H3PO2 [#36]
functional: r2SCAN+rVV10
theoretical density: 1.37 g/cm3
E_hull (compound itself excluded from the hull): 97 meV/atom
crystal binding energy relative to isolated atoms: 3.71 eV/atom
expt.: H3PO2 (phase not stated): density = 1.493 g/cm³ (292 K)

Rb2Pt3O4 [Fmmm]
functional: DFT-HSE06
E_form: -0.8 eV/atom

LiBSe2 [#122]
functional: DFT-r2SCAN
E_form: -0.7 eV/atom

KNaNbOF5 [#33]
functional: DFT-r2SCAN
calculated band gap: 5.2 eV

Cu3WO6 [P1]
functional: DFT-r2SCAN
theoretical density: 6.38 g/cm3
E_hull (compound itself excluded from the hull): 191 meV/atom
crystal binding energy relative to isolated atoms: 4.86 eV/atom
expt.: Cu3WO6 (Pa-3): density = 6620 kg/m³

HgIn2S4 (mercury indium sulfide) [#112]
functional: DFT-r2SCAN
net spin moment: 0.0 μ_B/atom

Tb-Zn compound TbZn [#221]
functional: DFT-PBE
E_form: -0.3 eV/atom

spinel LiTi2O4 [Fd-3m]
functional: DFT-r2SCAN
net spin moment: 0.1 μ_B/atom

BaZr(BO3)2 (barium zirconium borate) [#148]
functional: DFT-r2SCAN
theoretical density: 4.37 g/cm3
crystal binding energy relative to isolated atoms: 6.89 eV/atom

titanium palladium arsenide TiPdAs [#189]
functional: DFT-r2SCAN
net spin moment: 0.0 μ_B/atom

orthorhombic zinc silicon nitride
functional: DFT-PBE
theoretical density: 4.78 g/cm3
E_hull (compound itself excluded from the hull): -137 meV/atom
crystal binding energy relative to isolated atoms: 4.81 eV/atom

Bi4GeTe7 [#164]
functional: rev-vdW-DF2
net spin moment: 0.0 μ_B/atom

barium thorium telluride Ba2ThTe4 [#65]
functional: DFT-HSE06
calculated band gap: 2.3 eV

SrNi3Ga2 [P6/mmm]
functional: DFT-r2SCAN
V/N: 16 A^3/atom

calcium zinc germanide CaZn2Ge2 [#139]
functional: DFT-PBE
E_form: -0.3 eV/atom

Be5Al3B4 [P-4m2]
functional: DFT-PBE
theoretical density: 2.42 g/cm3
crystal binding energy relative to isolated atoms: 4.52 eV/atom
density of states at the Fermi level: 0.14 per eV per atom

lithium aluminum vanadium oxide LiAlVO4 [#74]
functional: r2SCAN+U
theoretical density: 3.69 g/cm3
E_hull (compound itself excluded from the hull): 56 meV/atom

Lu-Sc-Pt-In compound LuSc2Pt4In [#166]
functional: DFT-r2SCAN
bulk modulus B0: 145 GPa

Gd2RhTl8 [P4/mmm]
functional: DFT-r2SCAN
E_form: -0.2 eV/atom

cesium chromium fluoride CsCr2F7 [#63]
functional: r2SCAN+rVV10
maximum atomic magnetic moment μ_max: 2.37 μB
magnetisation μ0M: 0.00 T
lowest energy among non-FM spin configurations, referenced to FM: -27 meV per magnetic atom

scandium beryllium boride ScBe3B2 [#191]
functional: DFT-r2SCAN
E_form: -0.1 eV/atom

CrF2 [C2/m]
functional: DFT-PBE
E_form: -2.2 eV/atom
expt.: CrF2 (P21/c): formation enthalpy = -778 kJ/mol, or -2.688 eV/atom (298 K)

Ba(OH)2·H2O [#8]
functional: r2SCAN+rVV10
E_form: -1.6 eV/atom
expt.: Ba(OH)2(H2O) (phase not stated): formation enthalpy = -299 kcal/mol (298 K)

Li2VF6 [P42/mnm]
functional: r2SCAN+U
V/N: 10 A^3/atom